Ta-Nb-Co compound Ta3NbCo12 (Cmmm), neutral vacant Co site (site 4 of 4), 32 atoms/cell by PBEsol+DMFT → largest long-lived d-shell local moment in the paramagnetic state 0.255 μB, largest instantaneous d-electron local moment 1.730 μB
Ta-Fe compound TaFe (Pm-3m), (110) slab, 6.4 Å slab by PBEsol+DMFT → largest long-lived d-shell local moment in the paramagnetic state 0.539 μB, largest instantaneous d-electron local moment 1.802 μB, quasiparticle mass renormalization 1.476
Ba2SrV3O9 (P-3m1) by PBEsol+DMFT (remark: doubtful: the run may have ended in a false, metastable or unconverged electronic or spin state) → largest long-lived d-shell local moment in the paramagnetic state 0.641 μB, largest instantaneous d-electron local moment 1.676 μB, quasiparticle mass renormalization 1.719
MnAl2Ge (manganese aluminum germanide), (001) film, ~8 Å thick, indexed on the ordered crystal's axes by PBEsol+DMFT → largest long-lived d-shell local moment in the paramagnetic state 0.739 μB, largest instantaneous d-electron local moment 2.040 μB, quasiparticle mass renormalization 1.960
Co-Cu compound Co5Cu2 (Immm), (100) slab, 3.7 Å slab by PBEsol+DMFT → largest long-lived d-shell local moment in the paramagnetic state 1.587 μB, largest instantaneous d-electron local moment 1.851 μB, quasiparticle mass renormalization 4.898
tetragonal scheelite BiVO4 (I41/a), Ni substituting for V, 1 in 4 by PBEsol+DMFT → largest long-lived d-shell local moment in the paramagnetic state 0.350 μB, largest instantaneous d-electron local moment 1.374 μB
Zr-Fe-Al compound ZrFe4Al8 (I4/mmm) by PBEsol+DMFT → largest long-lived d-shell local moment in the paramagnetic state 0.903 μB, largest instantaneous d-electron local moment 1.863 μB
NiGaO3 (nickel gallium oxide), (001) film, ~9 Å thick ({0001} of the parent hexagonal lattice), outermost Ga replaced by Sc by PBEsol+DMFT → largest long-lived d-shell local moment in the paramagnetic state 1.702 μB, largest instantaneous d-electron local moment 1.800 μB
scheelite-type barium tungsten oxide, Cu dopant on a W site, x_Cu = 25% by PBEsol+DMFT → largest long-lived d-shell local moment in the paramagnetic state 0.162 μB, largest instantaneous d-electron local moment 0.854 μB
Mn-Pt-Cu compound MnPt2Cu6 (C2/m), (100) slab, 5.3 Å slab by PBEsol+DMFT (remark: not the ground state) → largest long-lived d-shell local moment in the paramagnetic state 3.680 μB, largest instantaneous d-electron local moment 3.803 μB
CrHfAs2 (chromium hafnium arsenide) (P-3m1), Mo dopant on a Hf site, sublattice concentration 1/8 by PBEsol+DMFT → largest long-lived d-shell local moment in the paramagnetic state 3.208 μB, largest instantaneous d-electron local moment 3.474 μB
Ba6Ni5O15 (barium nickel oxide) (R32), Pt dopant on a Ni site (site 2 of 3), sublattice concentration 1/5 by PBEsol+DMFT → largest long-lived d-shell local moment in the paramagnetic state 1.914 μB, largest instantaneous d-electron local moment 1.943 μB
Co-Pt-Ni compound Co4Pt5Ni (P4/mmm) by PBEsol+DMFT → largest long-lived d-shell local moment in the paramagnetic state 1.445 μB, largest instantaneous d-electron local moment 1.870 μB
manganese aluminum (MnAl) (P4/mmm), (101) slab, 8.5 Å slab by PBEsol+DMFT → largest long-lived d-shell local moment in the paramagnetic state 2.826 μB, largest instantaneous d-electron local moment 3.154 μB
bismuth orthotantalate (BiTaO4) (P-1), Fe dopant on a Ta site (site 2 of 2), x_Fe = 25% by PBEsol+DMFT → largest long-lived d-shell local moment in the paramagnetic state 4.706 μB, largest instantaneous d-electron local moment 4.734 μB
CoIn (P6/mmm) by PBEsol+DMFT → largest long-lived d-shell local moment in the paramagnetic state 0.667 μB, largest instantaneous d-electron local moment 1.501 μB
D03 GaFe3, Ge dopant on a Ga site, sublattice concentration 1/8 by PBEsol+DMFT → largest long-lived d-shell local moment in the paramagnetic state 2.375 μB, largest instantaneous d-electron local moment 2.646 μB
SrBi2O4 (strontium bismuth oxide) (C2/m), Pd dopant on a Bi site (site 2 of 2), x_Pd = 25% by PBEsol+DMFT → largest long-lived d-shell local moment in the paramagnetic state 0.393 μB, largest instantaneous d-electron local moment 1.046 μB
FeNiSnO4 (iron nickel tin oxide) (Imma) by PBEsol+DMFT → largest long-lived d-shell local moment in the paramagnetic state 3.850 μB, largest instantaneous d-electron local moment 3.870 μB
Fe5Sn7 (I4mm), In substituting for Sn (site 1 of 3), 1 in 21 by PBEsol+DMFT → largest long-lived d-shell local moment in the paramagnetic state 1.697 μB, largest instantaneous d-electron local moment 2.275 μB
NbCrCN(11-20) surface (R3m), 6.1 Å slab by PBEsol+DMFT → largest long-lived d-shell local moment in the paramagnetic state 0.807 μB, largest instantaneous d-electron local moment 2.081 μB, quasiparticle mass renormalization 1.549
Fe-Pd-Au compound FePd2Au (P4/mmm) by PBEsol+DMFT → largest long-lived d-shell local moment in the paramagnetic state 2.864 μB, largest instantaneous d-electron local moment 2.994 μB
Lu6RuO12 (lutetium ruthenium oxide) (R-3), neutral F interstitial, 38 atoms/cell by PBEsol+DMFT → largest long-lived d-shell local moment in the paramagnetic state 2.313 μB, largest instantaneous d-electron local moment 2.648 μB
Co-Pt compound CoPt3 (Pm-3m), Mn dopant on a Co site, sublattice concentration 1/8 by PBEsol+DMFT → largest long-lived d-shell local moment in the paramagnetic state 3.973 μB, largest instantaneous d-electron local moment 4.076 μB
Ir-Ni compound IrNi3 (P4/mmm), (110) slab, 7.3 Å slab by PBEsol+DMFT → largest long-lived d-shell local moment in the paramagnetic state 0.586 μB, largest instantaneous d-electron local moment 1.054 μB, quasiparticle mass renormalization 1.876
CuTi2Te4 (I41/amd), Sn substituting for Ti, 1 in 8 by PBEsol+DMFT → largest long-lived d-shell local moment in the paramagnetic state 0.372 μB, largest instantaneous d-electron local moment 1.600 μB
MoRu2Ni2 (I4mm), Pb substituting for Mo, 1 in 5 by PBEsol+DMFT → largest long-lived d-shell local moment in the paramagnetic state 0.290 μB, largest instantaneous d-electron local moment 1.770 μB
MgVO3 (Cmcm), Zn substituting for V, 8.33% Zn by PBEsol+DMFT → largest long-lived d-shell local moment in the paramagnetic state 1.016 μB, largest instantaneous d-electron local moment 1.608 μB
LaPtCu4 (P-6m2), Ni substituting for Pt, 1 in 6 by PBEsol+DMFT → largest long-lived d-shell local moment in the paramagnetic state 0.055 μB, largest instantaneous d-electron local moment 0.986 μB
güggenite (Cu2MgO3) by PBEsol+DMFT → largest long-lived d-shell local moment in the paramagnetic state 0.852 μB, largest instantaneous d-electron local moment 0.936 μB
Rh2Ni3, (0001) film, about 10 Å thick ({111} on the underlying cubic axes), with Cu for the outermost Ni by PBEsol+DMFT → largest long-lived d-shell local moment in the paramagnetic state 0.309 μB, largest instantaneous d-electron local moment 1.261 μB, quasiparticle mass renormalization 1.472
B2 cobalt monosilicide by PBEsol+DMFT → largest long-lived d-shell local moment in the paramagnetic state 0.269 μB, largest instantaneous d-electron local moment 1.315 μB